Computed values

Formula  Space group  System  Functional  Remark  Au 4f core-level shift with respect to Au_Si in the -1 charge state [eV]  Au 4f XPS shift due to final-state effects (referenced to gold substituting for silicon in the -1 charge state) [eV]
diamond cubic Si  Fd-3m  Au on Si's site next to interstitial Li, charge -2, atom: Au with 4 Si at 2.33 to 2.40 Å and 1 Li at 2.40 Å, part of the defect  r2SCAN ΔSCF  such values missed their lab check, which had only other elements; the reference defect: the ground state's spin is unsure; one k-point can split like atoms by about 0.3 eV; the frozen core may make Au's shifts too large; less sure, as charge may have moved towards the hole  -0.88  0.02